{"formula": "NbInSr2S6", "sg": "Pmm2", "case": "lattice parameters set to Sr2InVS6 values", "xc": "GGA-PBEsol", "average nearest-neighbor distance [Å]": 2.489, "average nearest-neighbor distance at the 5-coordinate Nb site [Å]": 2.331}
{"formula": "Al2AsSb", "sg": "R3m", "case": "+2% biaxial strain in the (11-20) plane, other dimensions held", "xc": "GGA-PBE", "average nearest-neighbor distance [Å]": 2.574, "shortest bond length from As to its first coordination sphere [Å]": 2.525, "longest As–neighbour distance in the first coordination sphere [Å]": 2.605}
{"formula": "GaB3N2As2", "sg": "Amm2", "case": "lattice parameters set to GaB3N2P2 values", "xc": "GGA-PBEsol", "average nearest-neighbor distance [Å]": 1.768, "average nearest-neighbor distance at the 4-coordinate As site [Å]": 2.036}
{"formula": "LuTaS2Se2", "sg": "Pm", "case": "on the lattice of InTaS2Se2", "xc": "r²SCAN+D3(BJ)", "average nearest-neighbor distance [Å]": 2.527, "average nearest-neighbor distance at the 5-coordinate Lu site [Å]": 2.695}